Computed values

When the (010) surface of BaGe (space group Cmcm) is calculated with r²SCAN+rVV10, the γ_surf is 0.4 J/m^2.